DFT results

Formula, System, Theory, Remark, Result
reactant complex of the gas-phase reaction Al(CH3CH(CH3)O)(CH3)2 + B(OH)(OSiH3)2 → Al(OB(OSiH3)2)(CH3)2 + CH3CH(CH3)OH, singlet; second reactant: a molecular model of boron's hydroxyl; surface modeled: silica, ωB97X-D3(BJ), -, Al-O distance (bond that the reaction breaks) 1.86 Å; Al-O Mayer bond order (bond that the reaction breaks) 0.61; H-O distance (bond that the reaction breaks) 0.96 Å; H-O Mayer bond order (bond that the reaction breaks) 0.90; Al-O distance (bond that the reaction forms) 1.89 Å; Al-O Mayer bond order (bond that the reaction forms) 0.62
second intermediate in the aqueous cleavage of the Al-O bond of [Al(OH)3-OSi(OH)3]⁻ (a cluster model of a silicate of Al) by HF2⁻, "3 further explicit waters, etchant at 1 mol/L, a path on which the metal first binds the new group; at this point: with the bond whole and a new group other than water on the metal", B3LYP-D4/C-PCM, continuum solvation is poor at so high a charge, Al-O distance (bond to the leaving group) 1.795 Å
intermediate (INT) along the aqueous-phase pathway for Al–O bond breaking by Cl⁻ in the Al(OH)₂(H₂O)-OAl(OH)₂(H₂O) cluster model of Al₂O₃, "3 further explicit waters, etchant at 1 mol/L, a path on which the metal first binds the new group; at this point: with the bond whole and a new group other than water on the metal", B3LYP-D4/C-PCM, -, Al-O distance (bond to the leaving group) 1.795 Å; Al-Cl distance (new bond) 2.185 Å; angle between the new bond and the bond to the leaving group 107 degrees
transition state in the aqueous cleavage of the Al-O bond of AlF2(H2O)-OAl(OH)2(H2O) (a cluster model of Al2O3) by water, "3 further explicit waters, in pure water, hydrolysis; at this point: Al-O breaks", B3LYP-D4/C-PCM, -, Al-O distance (bond to the leaving group) 2.815 Å; magnitude of the imaginary frequency 99 cm-1
the reactant complex of the gas-phase ligand exchange Rh(acac)(cod) + Al(CH3)3 → Rh(CH3)(cod) + Al(acac)(CH3)2, "singlet; acac: acetylacetonate, cod: 1,5-cyclooctadiene", ωB97X-D3(BJ), -, Al-O distance (bond that the reaction forms) 1.98 Å; Al-O Mayer bond order (bond that the reaction forms) 0.40
gaseous AlOCl⁺, "doublet, cation of: chlorooxoaluminium", ωB97X-D3(BJ), -, Al-O distance 1.704 Å; Al-Cl distance 1.990 Å; Cl-Al-O angle 180 degrees
the product complex of the gas-phase ligand exchange Cu(acac)2 + AlH(CH3)2 → CuH(acac) + Al(acac)(CH3)2, doublet; acac: acetylacetonate, ωB97X-D3(BJ), -, Al-O distance (bond that the reaction forms) 1.91 Å; Al-O Mayer bond order (bond that the reaction forms) 1.04
first transition state in the aqueous cleavage of the Al-O bond of Al(OH)2(H2O)-OSi(OH)3 (a cluster model of a silicate of Al) by NH2OH (by its O), "3 further explicit waters, etchant at 1 mol/L, a path on which the metal first binds the new group; at this point: Al-O forms", B3LYP-D4/C-PCM, -, Al-O distance (bond to the leaving group) 1.743 Å; magnitude of the imaginary frequency 108 cm-1; Al-O distance (forming bond) 2.795 Å; angle between the forming bond and the bond to the leaving group 83 degrees
reactant complex of the gas-phase ligand exchange Ir(acac)(CO)2 + Al(CH3)2Cl → IrCl(CO)2 + Al(acac)(CH3)2, singlet; acac: acetylacetonate, ωB97X-D3(BJ), -, Al-O distance (bond that the reaction forms) 1.97 Å; Al-O Mayer bond order (bond that the reaction forms) 0.45
the gas-phase reaction Al(CH3CH(CH3)O)(CH3)2 + Si(OH)(OSiH3)3 → Al(CH3)2(OH) + Si(OSiH3)3(OCH(CH3)2), second reactant: a molecular model of a lone silanol; surface modeled: silica, ωB97X-D3(BJ), -, Al-O distance (reacting bond in the first reactant) 1.70 Å; Al-O Mayer bond order (reacting bond in the first reactant) 1.14; Hirshfeld charge on the Al in the first reactant 0.61 e; Si-O distance (reacting bond in the second reactant) 1.63 Å; Si-O Mayer bond order (reacting bond in the second reactant) 1.34; Hirshfeld charge on the Si at the reaction site in the second reactant 0.61 e
reactant complex of the gas-phase ligand exchange Ir(acac)(CO)2 + AlCl3 → IrCl(CO)2 + Al(acac)Cl2, singlet; acac: acetylacetonate, ωB97X-D3(BJ), -, Al-O distance (bond that the reaction forms) 1.87 Å; Al-O Mayer bond order (bond that the reaction forms) 0.59
third intermediate in the aqueous cleavage of the Al-O bond of Al(OH)2(H2O)-OSi(OH)3 (a cluster model of a silicate of Al) by two HF, "3 further explicit waters, etchant at 1 mol/L, its parts already together, a path on which the metal first binds the new group; at this point: with the bond whole and a new group other than water on the metal", B3LYP-D4/C-PCM, -, Al-O distance (bond to the leaving group) 2.012 Å
gas-phase reaction Al(CH3CH(CH3)O)(CH3)2 + B(OH)(OSiH3)2 → Al(OB(OSiH3)2)(CH3)2 + CH3CH(CH3)OH, second reactant: a molecular model of boron's hydroxyl; surface modeled: silica, ωB97X-D3(BJ), -, Al-O distance (reacting bond in the first reactant) 1.70 Å; Al-O Mayer bond order (reacting bond in the first reactant) 1.14; Hirshfeld charge on the Al in the first reactant 0.61 e; H-O distance (reacting bond in the second reactant) 0.96 Å; H-O Mayer bond order (reacting bond in the second reactant) 0.91
gaseous Al(OH)2, -, PBE0-D3(BJ), -, Al-O distance (centre to ligand) 1.698 Å; intrinsic atomic orbital charge on the central Al 1.00 e; Bader charge on the central Al 1.70 e
first intermediate in the aqueous cleavage of the Al-O bond of Al(OH)2(H2O)-OSi(OH)3 (a cluster model of a silicate of Al) by F⁻, "3 further explicit waters, etchant at 1 mol/L, a path on which the metal first binds the new group; at this point: with the bond whole and a new group other than water on the metal", B3LYP-D4/C-PCM, -, Al-O distance (bond to the leaving group) 1.740 Å; Al-F distance (new bond) 1.715 Å; angle between the new bond and the bond to the leaving group 109 degrees
product complex of the gas-phase reaction Al(CH3CH(CH3)O)(CH3)2 + B(OH)(OSiH3)2 → Al(OB(OSiH3)2)(CH3)2 + CH3CH(CH3)OH, singlet; second reactant: a molecular model of boron's hydroxyl; surface modeled: silica, ωB97X-D3(BJ), -, Al-O distance (bond that the reaction breaks) 1.95 Å; Al-O Mayer bond order (bond that the reaction breaks) 0.52; H-O distance (bond that the reaction breaks) 2.52 Å; H-O Mayer bond order (bond that the reaction breaks) 0.00; Al-O distance (bond that the reaction forms) 1.77 Å; Al-O Mayer bond order (bond that the reaction forms) 0.89
the first intermediate in the aqueous cleavage of the Al-O bond of [Al(OH)3-OSi(OH)3]⁻ (a cluster model of a silicate of Al) by HF, "3 further explicit waters, etchant at 1 mol/L, a path on which the metal first binds the new group; at this point: with the bond whole and a new group other than water on the metal", B3LYP-D4/C-PCM, -, Al-O distance (bond to the leaving group) 1.740 Å; Al-F distance (new bond) 1.714 Å; angle between the new bond and the bond to the leaving group 110 degrees
gaseous Al(OiPr)3, -, PBE0-D3(BJ), -, Al-O distance (centre to ligand) 1.684 Å; intrinsic atomic orbital charge on the central Al 1.41 e; Bader charge on the central Al 2.52 e
the third transition state in the aqueous cleavage of the Al-O bond of Al(OH)2(H2O)-OSi(OH)3 (a cluster model of a silicate of Al) by F⁻, "3 further explicit waters, etchant at 1 mol/L, a path on which the metal first binds the new group; at this point: Al-O breaks", B3LYP-D4/C-PCM, -, Al-O distance (bond to the leaving group) 2.557 Å; magnitude of the imaginary frequency 68 cm-1
an intermediate of the gas-phase ligand exchange Al(CH3CH(CH3)O)(CH3)2 + AlH3 → AlH(CH3)2 + AlH2(CH3CH(CH3)O), "singlet, with both the old and the new bonds", ωB97X-D3(BJ), -, Al-O distance (bond that the reaction forms) 1.83 Å; Al-O Mayer bond order (bond that the reaction forms) 0.66
intermediate of the gas-phase ligand exchange Al(CH3CH(CH3)O)(CH3)2 + BH3 → AlH(CH3)2 + BH2OCH(CH3)2, "on the singlet surface, new bonds made with the old ones still present", ωB97X-D3(BJ), -, Al-O distance (bond that the reaction breaks) 1.82 Å; Al-O Mayer bond order (bond that the reaction breaks) 0.68; B-H distance (bond that the reaction breaks) 1.30 Å; B-H Mayer bond order (bond that the reaction breaks) 0.60; Al-H distance (bond that the reaction forms) 1.79 Å; Al-H Mayer bond order (bond that the reaction forms) 0.38
second transition state in the aqueous cleavage of the Al-O bond of Al(OH)2(H2O)-OSi(OH)3 (a cluster model of a silicate of Al) by NH3, "3 further explicit waters, etchant at 1 mol/L, a path on which the metal first binds the new group; at this point: 2 H transfers", B3LYP-D4/C-PCM, -, Al-O distance (bond to the leaving group) 1.935 Å; magnitude of the imaginary frequency 334 cm-1
the gas-phase reaction Al(CH3CH(CH3)O)(CH3)2 + Si(OCH3)(OSiH3)3 → Al(CH3CH(CH3)O)(CH3O)(CH3) + Si(CH3)(OSiH3)3, second reactant: a molecular model of a methoxy group; surface modeled: silica, ωB97X-D3(BJ), -, Al-O distance (new bond in the first product) 1.69 Å; Al-O Mayer bond order (new bond in the first product) 1.16; Hirshfeld charge on the Al in the first product 0.64 e; Si-C distance (new bond in the second product) 1.84 Å; Si-C Mayer bond order (new bond in the second product) 1.22; Hirshfeld charge on the Si at the reaction site in the second product 0.57 e
gaseous AlOF2, name: difluorooxoaluminium, ωB97X-D3(BJ), -, Al-O distance 1.730 Å; Al-F distance (center to ligand) 1.637 Å; F-Al-F angle 122 degrees; F-Al-O angle 119 degrees